Calculated properties

optB86b-vdW predicts that TiNbN2 [P4/mmm] (-2.4% biaxial strain in the (001) plane) has a calculated E_g of 0.0 eV.
HSE06@PBE predicts that Cd₄Te₃Se [P4̄3m] (biaxially strained by +1.5% in the (111) plane) has a calculated E_g of 1.3 eV.
HSE06@PBE gives NbTaYLaO₈ [P2] a calculated E_g of 5.5 eV.
PBEsol+D3(BJ)+SOC predicts that In₂ZnSe₄ [I4̄] has a calculated E_g of 0.8 eV. Measurements on it find a band gap of 1.74 eV (thiogallate, 300 K, indirect, optical).
HSE06@PBE gives Ga₂InYO₆ [Cm] a calculated E_g of 3.5 eV.
WC gives CuAlSSe [R3m] (remark: doubtful: the gap is so narrow that the bands may be crossed or inverted) a calculated E_g of 0.1 eV.
GW (G₀W₀@PBE) gives α-quartz GeO₂ [P3₁21] a calculated E_g of 5.9 eV. Experiment gives it a band gap of 6.6 eV (hexagonal, quartz type).
HSE06 gives orthorhombic ZnSb [Pbca] (-2% uniaxial strain along [100]) a calculated E_g of 0.6 eV. Experiment gives unstrained ZnSb (Pbca) a band gap of 0.56 eV.